We ran r2SCAN+U+rVV10 on Mn2ZnTeO6 (R3) and found that its energy of formation is -1.68 eV/atom.

When Mn5Mo3Zr2Hf2 (R-3m) is calculated with DFT (r2SCAN), the shear modulus is 75 GPa and the Young's modulus is 187 GPa.